crystal & case & functional & remark & result \\
\hline
P diffusion along the coincidence interface of Ir(111) with N-terminated TiN(111) & matched at 16:13 surface cells, rotated by 13.9°, TiN strained by 0.8% and 0.8% & RPBE & the same calculation in r2SCAN missed its lab check; an idealized interface & migration barrier of the pair of substitutional P and a vacancy on Ir sites (along [-101]) 2.20 eV; migration barrier of the pair of substitutional P and a vacancy on Ir sites (along [1-21]) 2.20 eV; migration barrier of the P interstitial or interstitialcy (along [-101]) 1.37 eV; migration barrier of the P interstitial or interstitialcy (along [1-21]) 1.37 eV \\
diffusion of P within the plane of the Σ3 (111)/[1-10] symmetric tilt GB of FCC Ir & - & DFT (PBEsol) & the same calculation in r2SCAN missed its lab check & migration barrier of the pair of substitutional P and a vacancy on Ir sites (along [1-10]) 1.67 eV; migration barrier of the pair of substitutional P and a vacancy on Ir sites (along [11-2]) 1.67 eV \\